Computed values

amorphous oxide with a metal composition of In:Ga:Zn = 4:2:3, O atom (bonded to 2 In, 1 Ga and 1 Zn; to 1 In, 1 Ga and 1 Zn without the defect; 2.97 Å from the defect) at an O vacancy holding one H (charge -1; as H on metal; the missing O was bonded to 1 In, 1 Ga and 1 Zn; nearest metals Ga at 1.8 Å, Zn at 2.5 Å, In at 2.6 Å, Zn at 3.0 Å and In at 3.5 Å) / r2SCAN (remark: not checked against measurements; a learned potential made the glass; it may ionize in a larger cell; metals trap two of the electrons, and in HSE06 such forms are almost never as stable as charge +1; without the cell's charged background, about 0.2 eV higher per unit of positive charge; with the core hole its sign may differ) / O 1s BE shift (initial state only) vs. mean O BE of the defect-free film: 0.06 eV / defect-induced initial-state shift in the O 1s binding energy of the same atom: 0.15 eV
amorphous-phase InGaZnO$_4$, O atom (of a hydroxyl; neighbours In at 2.15 Å (which has 5 O), In at 2.20 Å (6 O); H at 0.983 Å; 0.98 Å from the defect) at an O vacancy holding two H (charge 0; as one H on metal and a hydroxyl; the missing O was bonded to 3 In; nearest metals In at 2.0 Å, In at 2.2 Å, In at 2.3 Å, Zn at 3.0 Å and In at 3.2 Å) / r2SCAN (remark: not checked against measurements; a learned potential made the glass; includes a lasting rearrangement of the glass; with the core hole its sign may differ) / O 1s BE shift (initial state only) vs. mean O BE of the defect-free film: 0.43 eV / defect-induced initial-state shift in the O 1s binding energy of the same atom: 0.63 eV
amorphous In-Ga-Zn oxide (In:Ga:Zn = 2:1:2), O atom (bonded to 3 In and 1 Zn; 3.89 Å from the defect) at an O vacancy (charge +2; the missing O was bonded to 1 In, 1 Ga and 1 Zn; nearest metals Ga at 1.9 Å, Zn at 2.0 Å, In at 2.6 Å, Ga at 3.3 Å and Ga at 3.3 Å) / r2SCAN (remark: not checked against measurements; a learned potential made the glass; includes a lasting rearrangement of the glass; without the cell's charged background, about 0.2 eV higher per unit of positive charge; with the core hole its sign may differ) / O 1s BE shift (initial state only) vs. mean O BE of the defect-free film: 0.50 eV / defect-induced initial-state shift in the O 1s binding energy of the same atom: 0.23 eV
a-Ga-Zn-O (cation ratio Ga:Zn = 5:1), O atom (bonded to 3 Ga; to 4 Ga without the defect; 3.94 Å from the defect) at two interstitial H from a split H2 (charge 0; as one H on metal and a hydroxyl; the metals nearest to either H are Ga at 1.6 Å, Ga at 2.4 Å, Ga at 2.5 Å, Zn at 2.8 Å and Ga at 3.0 Å) / r2SCAN (remark: not checked against measurements; a learned potential made the glass; with the core hole its sign may differ) / O 1s BE shift (initial state only) vs. mean O BE of the defect-free film: -0.25 eV / defect-induced initial-state shift in the O 1s binding energy of the same atom: -0.52 eV
amorphous In-Zn oxide (In:Zn = 1:5), O atom (bonded to 4 Zn; 3.16 Å from the defect) at an O vacancy (charge +2; the missing O was bonded to 2 In and 2 Zn; nearest metals Zn at 2.3 Å, Zn at 2.4 Å, In at 2.4 Å, In at 2.7 Å and Zn at 2.9 Å) / r2SCAN (remark: not checked against measurements; a learned potential made the glass; without the cell's charged background, about 0.2 eV higher per unit of positive charge; with the core hole its sign may differ) / O 1s BE shift (initial state only) vs. mean O BE of the defect-free film: 0.01 eV / defect-induced initial-state shift in the O 1s binding energy of the same atom: 0.37 eV
amorphous In-Ga-Zn oxide (In:Ga:Zn = 1:3:6), O atom (bonded to 1 In, 2 Ga and 1 Zn; 3.54 Å from the defect) at interstitial H (charge -1; as H on metal; nearest metals Zn at 1.6 Å, Zn at 1.8 Å, Ga at 2.5 Å, Zn at 3.1 Å and In at 3.2 Å) / r2SCAN (remark: not checked against measurements; a learned potential made the glass; usually not the lowest form at this charge; without the cell's charged background, about 0.2 eV higher per unit of positive charge; with the core hole its sign may differ) / O 1s BE shift (initial state only) vs. mean O BE of the defect-free film: 0.88 eV / defect-induced initial-state shift in the O 1s binding energy of the same atom: -0.03 eV
amorphous oxide with a metal composition of In:Ga:Zn = 4:1:1, O atom (of a hydroxyl; neighbours Zn at 2.10 Å (which has 4 O), In at 2.25 Å (5 O), In at 2.28 Å (6 O); H at 0.973 Å; 0.97 Å from the defect) at interstitial H (charge -1; as a hydroxyl; nearest metals Zn at 2.3 Å, In at 2.6 Å, In at 2.6 Å, Zn at 2.9 Å and In at 3.0 Å) / r2SCAN (remark: not checked against measurements; a learned potential made the glass; it may ionize in a larger cell; metals trap two of the electrons, and in HSE06 such forms are almost never as stable as charge +1; without the cell's charged background, about 0.2 eV higher per unit of positive charge; with the core hole its sign may differ) / O 1s BE shift (initial state only) vs. mean O BE of the defect-free film: 0.94 eV / defect-induced initial-state shift in the O 1s binding energy of the same atom: 0.53 eV
amorphous In-Ga-Zn oxide (In:Ga:Zn = 5:1:6), O atom (bonded to 1 In and 3 Zn; 3.16 Å from the defect) at interstitial H (charge -1; as a hydroxyl; nearest metals Zn at 2.6 Å, In at 2.7 Å, Ga at 2.8 Å, Zn at 2.8 Å and In at 2.8 Å) / r2SCAN (remark: not checked against measurements; a learned potential made the glass; it may ionize in a larger cell; metals trap two of the electrons, and in HSE06 such forms are almost never as stable as charge +1; without the cell's charged background, about 0.2 eV higher per unit of positive charge; with the core hole its sign may differ) / O 1s BE shift (initial state only) vs. mean O BE of the defect-free film: 0.28 eV / defect-induced initial-state shift in the O 1s binding energy of the same atom: 0.08 eV
amorphous oxide with a metal composition of In:Ga:Zn = 3:1:1, O atom (neighbours Zn at 2.09 Å (which has 4 O), In at 2.19 Å (5 O), In at 2.25 Å (5 O), In at 2.31 Å (4 O); 2.42 Å from the defect) at an O vacancy holding one H (charge -1; as H on metal; the missing O was bonded to 2 In and 2 Zn; nearest metals Zn at 1.8 Å, Zn at 1.9 Å, In at 2.1 Å, In at 2.6 Å and Zn at 3.7 Å) / r2SCAN (remark: not checked against measurements; a learned potential made the glass; it may ionize in a larger cell; metals trap two of the electrons, and in HSE06 such forms are almost never as stable as charge +1; without the cell's charged background, about 0.2 eV higher per unit of positive charge; with the core hole its sign may differ) / O 1s BE shift (initial state only) vs. mean O BE of the defect-free film: 0.11 eV / defect-induced initial-state shift in the O 1s binding energy of the same atom: 0.32 eV
amorphous-phase Ga$_2$O$_3$, O atom (bonded to 3 Ga; 3.10 Å from the defect) at interstitial H (charge +1; as a hydroxyl; nearest metals Ga at 2.4 Å, Ga at 2.5 Å, Ga at 3.0 Å, Ga at 3.1 Å and Ga at 3.2 Å) / r2SCAN (remark: not checked against measurements; a learned potential made the glass; without the cell's charged background, about 0.2 eV higher per unit of positive charge; with the core hole its sign may differ) / O 1s BE shift (initial state only) vs. mean O BE of the defect-free film: 0.04 eV / defect-induced initial-state shift in the O 1s binding energy of the same atom: 0.12 eV
amorphous oxide with a metal composition of In:Ga:Zn = 1:2:1, O atom (bonded to 2 In, 1 Ga and 1 Zn; 3.59 Å from the defect) at interstitial H (charge +1; as a hydroxyl; nearest metals Zn at 2.4 Å, Ga at 2.5 Å, In at 2.7 Å, Zn at 2.8 Å and Zn at 2.9 Å) / r2SCAN (remark: not checked against measurements; a learned potential made the glass; without the cell's charged background, about 0.2 eV higher per unit of positive charge; with the core hole its sign may differ) / O 1s BE shift (initial state only) vs. mean O BE of the defect-free film: 0.41 eV / defect-induced initial-state shift in the O 1s binding energy of the same atom: 0.04 eV
amorphous oxide with a metal composition of In:Ga:Zn = 2:3:1, O atom (bonded to 1 In and 2 Ga; to 1 In, 2 Ga and 1 Zn without the defect; 3.19 Å from the defect) at interstitial H (charge +1; as a hydroxyl; nearest metals Ga at 2.3 Å, In at 2.6 Å, In at 2.7 Å, In at 2.9 Å and In at 2.9 Å) / r2SCAN (remark: not checked against measurements; a learned potential made the glass; without the cell's charged background, about 0.2 eV higher per unit of positive charge; with the core hole its sign may differ) / O 1s BE shift (initial state only) vs. mean O BE of the defect-free film: 0.16 eV / defect-induced initial-state shift in the O 1s binding energy of the same atom: 0.20 eV
amorphous oxide with a metal composition of In:Ga:Zn = 2:1:3, O atom (bonded to 2 Ga and 1 Zn; 3.13 Å from the defect) at an O vacancy holding one H (charge +1; as H on metal; the missing O was bonded to 3 In; nearest metals In at 2.1 Å, In at 2.2 Å, In at 2.6 Å, Ga at 2.7 Å and Ga at 3.2 Å) / r2SCAN (remark: not checked against measurements; a learned potential made the glass; without the cell's charged background, about 0.2 eV higher per unit of positive charge; with the core hole its sign may differ) / O 1s BE shift (initial state only) vs. mean O BE of the defect-free film: -0.45 eV / defect-induced initial-state shift in the O 1s binding energy of the same atom: 0.11 eV
amorphous oxide with a metal composition of In:Ga:Zn = 1:4:1, O atom (neighbours Ga at 1.86 Å (which has 4 O), Ga at 1.94 Å (4 O), Zn at 2.07 Å (5 O), In at 2.35 Å (6 O); 3.4 Å from the defect) at an O vacancy holding one H (charge -1; as H on metal; the missing O was bonded to 1 In and 2 Ga; nearest metals In at 1.8 Å, Ga at 1.8 Å, Ga at 2.4 Å, Ga at 3.2 Å and Ga at 3.3 Å) / r2SCAN (remark: not checked against measurements; a learned potential made the glass; metals trap two of the electrons, and in HSE06 such forms are almost never as stable as charge +1; without the cell's charged background, about 0.2 eV higher per unit of positive charge; with the core hole its sign may differ) / O 1s BE shift (initial state only) vs. mean O BE of the defect-free film: -0.01 eV / defect-induced initial-state shift in the O 1s binding energy of the same atom: 0.42 eV
a-In-Ga-O (cation ratio In:Ga = 2:1), O atom (bonded to 2 In and 1 Ga; 2.57 Å from the defect) at an O vacancy holding one H (charge +1; as H on metal; the missing O was bonded to 4 In; nearest metals In at 2.1 Å, In at 2.1 Å, In at 2.4 Å, In at 2.5 Å and Ga at 3.4 Å) / r2SCAN (remark: not checked against measurements; a learned potential made the glass; without the cell's charged background, about 0.2 eV higher per unit of positive charge; with the core hole its sign may differ) / O 1s BE shift (initial state only) vs. mean O BE of the defect-free film: 0.40 eV / defect-induced initial-state shift in the O 1s binding energy of the same atom: 0.04 eV
amorphous In-Ga-Zn oxide (In:Ga:Zn = 2:1:1), O atom (bonded to 1 Ga and 2 Zn; to 2 Ga and 2 Zn without the defect; 2.79 Å from the defect) at an O vacancy (charge 0; the missing O was bonded to 1 In, 2 Ga and 1 Zn; nearest metals Ga at 1.6 Å, Ga at 1.6 Å, In at 2.2 Å, Zn at 2.4 Å and In at 3.7 Å) / r2SCAN (remark: not checked against measurements; a learned potential made the glass; with the core hole its sign may differ) / O 1s BE shift (initial state only) vs. mean O BE of the defect-free film: 0.28 eV / defect-induced initial-state shift in the O 1s binding energy of the same atom: -0.03 eV
amorphous oxide with a metal composition of In:Ga:Zn = 1:1:4, O atom (of a hydroxyl; neighbours Zn at 1.97 Å (which has 5 O), Zn at 2.07 Å (5 O), Zn at 2.09 Å (5 O); H at 0.970 Å; 0.97 Å from the defect) at interstitial H (charge +1; as a hydroxyl; nearest metals Zn at 2.4 Å, Zn at 2.4 Å, Zn at 2.5 Å, Zn at 2.7 Å and In at 2.7 Å) / r2SCAN (remark: not checked against measurements; a learned potential made the glass; without the cell's charged background, about 0.2 eV higher per unit of positive charge; with the core hole its sign may differ) / O 1s BE shift (initial state only) vs. mean O BE of the defect-free film: 0.38 eV / defect-induced initial-state shift in the O 1s binding energy of the same atom: 0.85 eV
a-Ga-Zn-O (cation ratio Ga:Zn = 1:1), O atom (bonded to 1 Ga and 2 Zn; to 1 Ga and 3 Zn without the defect; 3.74 Å from the defect) at interstitial H (charge -1; as a hydroxyl; nearest metals Zn at 2.4 Å, Ga at 2.5 Å, Ga at 2.6 Å, Zn at 2.7 Å and Ga at 3.0 Å) / r2SCAN (remark: not checked against measurements; a learned potential made the glass; metals trap two of the electrons; includes a lasting rearrangement of the glass; without the cell's charged background, about 0.2 eV higher per unit of positive charge; with the core hole its sign may differ) / O 1s BE shift (initial state only) vs. mean O BE of the defect-free film: -0.36 eV / defect-induced initial-state shift in the O 1s binding energy of the same atom: -0.19 eV
amorphous oxide with a metal composition of In:Ga:Zn = 3:2:1, O atom (bonded to 3 In and 1 Zn; 2.54 Å from the defect) at interstitial H (charge -1; as a hydroxyl; nearest metals In at 2.4 Å, Zn at 2.4 Å, In at 2.5 Å, Ga at 2.6 Å and In at 3.1 Å) / r2SCAN (remark: not checked against measurements; a learned potential made the glass; metals trap two of the electrons, and in HSE06 such forms are almost never as stable as charge +1; without the cell's charged background, about 0.2 eV higher per unit of positive charge; with the core hole its sign may differ) / O 1s BE shift (initial state only) vs. mean O BE of the defect-free film: -0.51 eV / defect-induced initial-state shift in the O 1s binding energy of the same atom: -0.27 eV
a-Ga-Zn-O (cation ratio Ga:Zn = 2:1), O atom (bonded to 2 Ga and 1 Zn; 3.65 Å from the defect) at interstitial H (charge -1; as H on metal; nearest metals Ga at 1.6 Å, Zn at 1.9 Å, Ga at 3.0 Å, Ga at 3.3 Å and Ga at 3.6 Å) / r2SCAN (remark: not checked against measurements; a learned potential made the glass; usually not the lowest form at this charge; includes a lasting rearrangement of the glass; without the cell's charged background, about 0.2 eV higher per unit of positive charge; with the core hole its sign may differ) / O 1s BE shift (initial state only) vs. mean O BE of the defect-free film: 0.12 eV / defect-induced initial-state shift in the O 1s binding energy of the same atom: -0.30 eV
a-In-Ga-O (cation ratio In:Ga = 1:1), O atom (bonded to 3 In and 1 Ga; 3.07 Å from the defect) at an O vacancy (charge +2; the missing O was bonded to 3 In and 1 Ga; nearest metals In at 2.0 Å, In at 2.1 Å, Ga at 2.3 Å, In at 2.5 Å and Ga at 3.3 Å) / r2SCAN (remark: not checked against measurements; a learned potential made the glass; without the cell's charged background, about 0.2 eV higher per unit of positive charge; with the core hole its sign may differ) / O 1s BE shift (initial state only) vs. mean O BE of the defect-free film: 0.31 eV / defect-induced initial-state shift in the O 1s binding energy of the same atom: 0.07 eV
amorphous In-Ga oxide (In:Ga = 1:2), O atom (bonded to 3 Ga; 3.52 Å from the defect) at an O vacancy holding one H (charge +1; as H on metal; the missing O was bonded to 1 In and 3 Ga; nearest metals Ga at 1.9 Å, Ga at 1.9 Å, Ga at 2.2 Å, In at 2.3 Å and Ga at 3.4 Å) / r2SCAN (remark: not checked against measurements; a learned potential made the glass; without the cell's charged background, about 0.2 eV higher per unit of positive charge; with the core hole its sign may differ) / O 1s BE shift (initial state only) vs. mean O BE of the defect-free film: -0.03 eV / defect-induced initial-state shift in the O 1s binding energy of the same atom: 0.04 eV
a-In-Zn-O (cation ratio In:Zn = 1:1), O atom (bonded to 1 In and 3 Zn; to 1 In and 2 Zn without the defect; 3.02 Å from the defect) at an O vacancy (charge 0; the missing O was bonded to 1 In and 3 Zn; nearest metals In at 1.5 Å, Zn at 1.9 Å, Zn at 2.2 Å, Zn at 2.9 Å and Zn at 3.3 Å) / r2SCAN (remark: not checked against measurements; a learned potential made the glass; with the core hole its sign may differ) / O 1s BE shift (initial state only) vs. mean O BE of the defect-free film: 0.45 eV / defect-induced initial-state shift in the O 1s binding energy of the same atom: 0.49 eV
amorphous oxide with a metal composition of In:Ga:Zn = 1:3:2, O atom (bonded to 2 Ga and 1 Zn; 3.38 Å from the defect) at an O vacancy holding two H (charge 0; as two H on metals; the missing O was bonded to 2 Ga and 2 Zn; nearest metals Zn at 1.9 Å, Ga at 2.0 Å, Ga at 2.1 Å, Zn at 2.4 Å and Zn at 3.4 Å) / r2SCAN (remark: not checked against measurements; a learned potential made the glass; with the core hole its sign may differ) / O 1s BE shift (initial state only) vs. mean O BE of the defect-free film: 0.03 eV / defect-induced initial-state shift in the O 1s binding energy of the same atom: -0.10 eV